DFT results

Formula, System, Theory, Remark, Ionisation energy (mean of both faces) [eV], Electron affinity (mean of both faces) [eV], Calculated band gap (counting any surface states) [eV]
a free-standing (100) film of 6 cation layers cut from monoclinic (P21/c) ZrO2, "at -1.5% biaxial strain, bare", r2SCAN+rVV10, not checked against measurements; the k-mesh can miss a band edge, 7.53, 3.44, 4.09
isolated HfO2(110) slab of 5 cation layers cleaved from the bulk polar orthorhombic Pmn21 phase, "hkl for a 3.4 × 5.1 × 3.8 Å cell, ε_biax = -1.5%, bare", r2SCAN+rVV10, not checked against measurements; the k-mesh can miss a band edge, 7.05, 2.88, 4.17